DFT results

r2SCAN with spin–orbit coupling run on half-Heusler VRuSb (F-43m) (remark: The undoped crystal's own electrons and holes change the coefficient by 10 μV/K or more up to 10¹⁹ per cm³ at 600 K and up to 10²⁰ at 900 K, and the second set's often at heavier doping and lower temperature too. Those values, of which some even have their sign reversed, hang on the gap, and on giving electrons and holes the same relaxation time. HSE06 gives these bands a gap of 1.05 eV) finished: n_i(300 K) = 1.5e+16 per cm³, n_i(600 K) = 3.2e+18 per cm³, n_i(900 K) = 3e+19 per cm³
r2SCAN with spin–orbit coupling run on TlCuZrS3 (Cmcm) (remark: The undoped crystal's own electrons and holes change the coefficient by 10 μV/K or more up to 10¹⁹ per cm³ at 900 K, and the second set's often at heavier doping and lower temperature too. Those values hang on the gap, and on giving electrons and holes the same relaxation time. r2SCAN usually makes a gap too narrow. HSE06 gives these bands a gap of 1.54 eV) finished: n_i(600 K) = 3.1e+16 per cm³, n_i(900 K) = 1.1e+18 per cm³
HSE06 with spin–orbit coupling run on HfTi2N4 (Cmcm) finished: n_i(300 K) = 7e+19 per cm³, n_i(600 K) = 9.7e+19 per cm³, n_i(900 K) = 1.3e+20 per cm³
HSE06 with spin–orbit coupling run on SrYCuTeS2 (Cmcm) finished: n_i(900 K) = 1.4e+16 per cm³
HSE06 with spin–orbit coupling run on ThSe2 (Pnma) finished: n_i(600 K) = 1.7e+15 per cm³, n_i(900 K) = 1e+17 per cm³
r2SCAN with spin–orbit coupling run on Sr2Ca3Sb4 (P21/c) (remark: The undoped crystal's own electrons and holes change the coefficient by 10 μV/K or more up to 10¹⁸ per cm³ at 300 K, up to 10²⁰ at 600 K and up to 10²⁰ at 900 K, and the second set's often at heavier doping and lower temperature too. Those values, of which some even have their sign reversed, hang on the gap, and on giving electrons and holes the same relaxation time. r2SCAN usually makes a gap too narrow. HSE06 gives these bands a gap of 0.52 eV) finished: n_i(300 K) = 4.2e+17 per cm³, n_i(600 K) = 1.9e+19 per cm³, n_i(900 K) = 8.8e+19 per cm³
HSE06 with spin–orbit coupling run on Cu2CdSiTeSe3 (Cm) finished: n_i(900 K) = 8.7e+15 per cm³
r2SCAN with spin–orbit coupling run on ZnSn2O5 (Cmcm) finished: n_i(900 K) = 4.2e+15 per cm³
r2SCAN with spin–orbit coupling run on Ca3Al2As4 (C2/c) finished: n_i(900 K) = 1.2e+16 per cm³
r2SCAN with spin–orbit coupling run on CaAg2V4O12 (P4/nbm) (remark: The holes are so heavy that they may hop rather than move in bands, which the calculation assumes) finished: n_i(900 K) = 8.2e+15 per cm³
r2SCAN with spin–orbit coupling run on Ba5P2O2 (Ima2) finished: n_i(900 K) = 2e+16 per cm³
r2SCAN with spin–orbit coupling run on tetradymite Bi2Te2S (remark: The undoped crystal's own electrons and holes change the coefficient by 10 μV/K or more up to 10¹⁸ per cm³ at 300 K, up to 10¹⁹ at 600 K and up to 10²⁰ at 900 K, and the second set's often at heavier doping and lower temperature too. Those values, of which some even have their sign reversed, hang on the gap, and on giving electrons and holes the same relaxation time. r2SCAN usually makes a gap too narrow. HSE06 gives these bands a gap of 0.18 eV) finished: n_i(300 K) = 1.7e+17 per cm³, n_i(600 K) = 3.5e+18 per cm³, n_i(900 K) = 1.4e+19 per cm³
HSE06 with spin–orbit coupling run on AgVTeO6 (P-31c) finished: n_i(600 K) = 7.6e+15 per cm³, n_i(900 K) = 5.2e+17 per cm³
r2SCAN with spin–orbit coupling run on Cu3AsO4 (I-42m) (remark: The undoped crystal's own electrons and holes change the coefficient by 10 μV/K or more up to 10²¹ per cm³ at 300 K, up to 10²¹ at 600 K and up to 10²¹ at 900 K, and the second set's often at heavier doping and lower temperature too. Those values, of which some even have their sign reversed, hang on the overlap, and on giving electrons and holes the same relaxation time. r2SCAN can close a real gap. HSE06 gives these bands a gap of 0.39 eV) finished: n_i(300 K) = 5.8e+20 per cm³, n_i(600 K) = 8.1e+20 per cm³, n_i(900 K) = 1.1e+21 per cm³
HSE06 with spin–orbit coupling run on LuAuSi (P-6m2) finished: n_i(300 K) = 4.3e+20 per cm³, n_i(600 K) = 4.6e+20 per cm³, n_i(900 K) = 5.1e+20 per cm³
r2SCAN with spin–orbit coupling run on CuAlGeTe4 (I-4) (remark: The undoped crystal's own electrons and holes change the coefficient by 10 μV/K or more up to 10¹⁸ per cm³ at 300 K, up to 10¹⁹ at 600 K and up to 10²⁰ at 900 K, and the second set's often at heavier doping and lower temperature too. Those values hang on the gap, and on giving electrons and holes the same relaxation time. r2SCAN usually makes a gap too narrow. HSE06 gives these bands a gap of 0.56 eV) finished: n_i(300 K) = 2.5e+17 per cm³, n_i(600 K) = 4.5e+18 per cm³, n_i(900 K) = 1.8e+19 per cm³